Computed values

When gaseous Ru(CO)3(NMe3) (name: tricarbonyl(trimethylamine)ruthenium) is calculated with PBE0-D3(BJ)//ωB97X-D3(BJ) (remark: not checked against measurements), the vertical ionization energy is 7.45 eV, the IE_ad is 6.60 eV, the E(neutral) − E(anion) with both at the neutral equilibrium geometry is 0.41 eV, the adiabatic electron affinity is 0.73 eV and the vertical detachment energy of the anion is 1.37 eV.

When gaseous IrHCl (name: chlorohydridoiridium) is calculated with B2GP-PLYP-D3(BJ)//ωB97X-D3(BJ) (remark: not checked against measurements), the vertical ionization energy is 9.19 eV, the IE_ad is 9.05 eV, the adiabatic electron affinity is 2.70 eV and the vertical detachment energy of the anion is 3.10 eV.

We ran CCSD(T)//ωB97X-D3(BJ) on gaseous V(OH)3 (name: trihydroxovanadium) (remark: not checked against measurements; a large triples correction) and found that its vertical ionization energy is 8.32 eV and its IE_ad is 7.48 eV.

We ran B2GP-PLYP-D3(BJ)//ωB97X-D3(BJ) on gaseous HfHF2 (name: difluorohydridohafnium) (remark: not checked against measurements) and found that its vertical ionization energy is 8.15 eV, its IE_ad is 7.69 eV, its E(neutral) − E(anion) with both at the neutral equilibrium geometry is 0.86 eV, its adiabatic electron affinity is 0.88 eV and its vertical detachment energy of the anion is 0.94 eV.

We ran r2SCAN-D4//ωB97X-D3(BJ) on gaseous MoCl4(OEt) (name: tetrachloro(ethoxo)molybdenum) (remark: not checked against measurements) and found that its vertical ionization energy is 8.38 eV, its E(neutral) − E(anion) with both at the neutral equilibrium geometry is 2.74 eV, its adiabatic electron affinity is 3.33 eV and its vertical detachment energy of the anion is 3.50 eV.

We ran CCSD(T)//ωB97X-D3(BJ) on gaseous TiCl2(NMe2) (name: dichloro(dimethylamido)titanium) (remark: not checked against measurements; a large triples correction) and found that its vertical ionization energy is 7.58 eV.

We ran CCSD(T)//ωB97X-D3(BJ) on gaseous As(vinyl)3 (name: trivinylarsine) (remark: not checked against measurements) and found that its vertical ionization energy is 8.71 eV and its IE_ad is 7.93 eV.

We ran PBE0-D3(BJ)//ωB97X-D3(BJ) on gaseous Ta(CF3)Cl4 (name: tetrachloro(trifluoromethyl)tantalum) (remark: not checked against measurements) and found that its vertical ionization energy is 10.75 eV, its IE_ad is 8.93 eV, its E(neutral) − E(anion) with both at the neutral equilibrium geometry is 2.25 eV, its adiabatic electron affinity is 2.66 eV and its vertical detachment energy of the anion is 3.15 eV.

We ran r2SCAN-D4//ωB97X-D3(BJ) on gaseous Sc(OH)2 (name: dihydroxoscandium) (remark: not checked against measurements) and found that its vertical ionization energy is 6.02 eV, its IE_ad is 5.90 eV, its E(neutral) − E(anion) with both at the neutral equilibrium geometry is 0.40 eV, its adiabatic electron affinity is 0.46 eV and its vertical detachment energy of the anion is 0.43 eV.

When gaseous GeF(NH2)2 (name: diamidofluorogermanium) is calculated with r2SCAN-D4//ωB97X-D3(BJ) (remark: not checked against measurements), the vertical ionization energy is 8.54 eV, the IE_ad is 7.22 eV, the E(neutral) − E(anion) with both at the neutral equilibrium geometry is 1.22 eV, the adiabatic electron affinity is 2.00 eV and the vertical detachment energy of the anion is 2.81 eV.

We ran CCSD(T)//ωB97X-D3(BJ) on gaseous SiH3(OiPr) (name: isopropoxysilane) (remark: not checked against measurements) and found that its vertical ionization energy is 10.44 eV and its IE_ad is 9.87 eV.

We ran r2SCAN-D4//ωB97X-D3(BJ) on gaseous Lu(OH)3 (name: trihydroxolutetium) (remark: not checked against measurements) and found that its vertical ionization energy is 9.41 eV, its IE_ad is 9.38 eV, its E(neutral) − E(anion) with both at the neutral equilibrium geometry is 0.31 eV, its adiabatic electron affinity is 0.57 eV and its vertical detachment energy of the anion is 0.73 eV.

We ran B2GP-PLYP-D3(BJ)//ωB97X-D3(BJ) on gaseous c-C2H4O (name: ethylene oxide) and found that its vertical ionization energy is 10.71 eV and its IE_ad is 10.48 eV.

When gaseous Ru(C2H4)(CO)2 (name: dicarbonyl(ethylene)ruthenium) is calculated with B2GP-PLYP-D3(BJ)//ωB97X-D3(BJ) (remark: not checked against measurements), the vertical ionization energy is 8.53 eV, the IE_ad is 7.54 eV, the adiabatic electron affinity is 1.51 eV and the vertical detachment energy of the anion is 3.04 eV.

We ran PBE0-D3(BJ)//ωB97X-D3(BJ) on gaseous AlMe(SH) (name: methyl(sulfanyl)aluminium) (remark: not checked against measurements) and found that its vertical ionization energy is 7.58 eV, its IE_ad is 6.76 eV, its E(neutral) − E(anion) with both at the neutral equilibrium geometry is 0.94 eV, its adiabatic electron affinity is 1.31 eV and its vertical detachment energy of the anion is 1.61 eV.

We ran B2GP-PLYP-D3(BJ)//ωB97X-D3(BJ) on gaseous TiF(OH)2 (name: fluorodihydroxotitanium) (remark: not checked against measurements) and found that its vertical ionization energy is 8.17 eV, its IE_ad is 7.89 eV, its E(neutral) − E(anion) with both at the neutral equilibrium geometry is 0.17 eV, its adiabatic electron affinity is 0.34 eV and its vertical detachment energy of the anion is 0.90 eV.

We ran ωB97M-V//ωB97X-D3(BJ) on gaseous SiMe(OH)2 (name: dihydroxo(methyl)silicon) (remark: not checked against measurements) and found that its vertical ionization energy is 7.54 eV, its IE_ad is 6.18 eV, its E(neutral) − E(anion) with both at the neutral equilibrium geometry is 0.51 eV, its adiabatic electron affinity is 1.14 eV and its vertical detachment energy of the anion is 1.71 eV.

We ran r2SCAN-D4//ωB97X-D3(BJ) on gaseous CHI (name: iodomethylene) (remark: this method's mean absolute error is over its lab check's limit; a ground state's spin is unsure) and found that its vertical ionization energy is 8.83 eV.

We ran CCSD(T)//ωB97X-D3(BJ) on gaseous GeH2(PH3) (name: dihydrido(phosphine)germanium) (remark: not checked against measurements) and found that its vertical ionization energy is 8.32 eV, its IE_ad is 7.62 eV, its EA_ad (anion is a loosely bound fragment complex) is 0.42 eV and its vertical detachment energy (VDE) of the anion as a loosely bound fragment complex is 1.16 eV.

When gaseous FeCl(CO) (name: carbonylchloroiron) is calculated with B2GP-PLYP-D3(BJ)//ωB97X-D3(BJ) (remark: not checked against measurements; spin-contaminated; an electronic state is unsure), the vertical ionization energy is 8.58 eV.

When gaseous SiO2 (name: silicon dioxide) is calculated with r2SCAN-D4//ωB97X-D3(BJ) (remark: this method's mean absolute error is over its lab check's limit), the vertical ionization energy is 12.39 eV.

We ran ωB97M-V//ωB97X-D3(BJ) on gaseous MoF4 (name: molybdenum tetrafluoride) (remark: not checked against measurements) and found that its vertical ionization energy is 10.12 eV, its IE_ad is 9.56 eV, its E(neutral) − E(anion) with both at the neutral equilibrium geometry is 0.52 eV, its adiabatic electron affinity is 2.45 eV and its vertical detachment energy of the anion is 3.81 eV.

When gaseous Mo(PhEt)(CO)2 (name: dicarbonyl(ethylbenzene)molybdenum) is calculated with ωB97M-V//ωB97X-D3(BJ) (remark: not checked against measurements), the vertical ionization energy is 6.78 eV, the IE_ad is 6.48 eV, the E(neutral) − E(anion) with both at the neutral equilibrium geometry is 0.80 eV, the adiabatic electron affinity is 1.02 eV and the vertical detachment energy of the anion is 1.25 eV.

When gaseous BCl3(OH2) (name: aquatrichloroboron) is calculated with ωB97M-V//ωB97X-D3(BJ) (remark: not checked against measurements), the vertical ionization energy is 10.78 eV, the IE_ad is 10.22 eV, the EA_ad (anion is a loosely bound fragment complex) is 0.92 eV and the vertical detachment energy (VDE) of the anion as a loosely bound fragment complex is 5.77 eV.